First-principles data

| crystal | space group | functional | K0 [GPa] |
|---|---|---|---|
| calcium cobalt tin oxide (Ca3Co16SnO32) | R3m | r2SCAN+U | 115 |
| La3AsO | Pm-3m | r2SCAN+rVV10 | 85 |
| Cu4CdSi2S7 | Cc | r2SCAN | 81 |
| lanthanum scandium selenide (LaSc3Se6) | P2_1/m | r2SCAN+rVV10 | 71 |
| Ca3Ti2O7 | Cmc21 | r2SCAN+rVV10 | 164 |
| TmFe2Al intermetallic | Pmma | r2SCAN | 96 |
| La2Cu15Zn2 intermetallic | R-3m | r2SCAN | 115 |
| Ru16GaSi15 | Fm-3m | r2SCAN | 277 |
| Y6Pd2Zn intermetallic | Immm | PBEsol | 62 |
| magnesium vanadium oxide (MgVO3) | Pnma | r2SCAN+U | 199 |
| cadmium zinc telluride (Cd3ZnTe4) | P-43m | r2SCAN+rVV10 | 45 |
| FeCo4Ni8 | C2/m | r2SCAN | 215 |
| Y3Au4Al7 intermetallic | Immm | r2SCAN | 102 |
| NdMg2Ga4 intermetallic | Immm | r2SCAN | 64 |
| calcium lanthanum nitride (CaLaN4) | P4/mmm | r2SCAN | 108 |
| AlC3NS2Cl5 | P-1 | r2SCAN+rVV10 | 14 |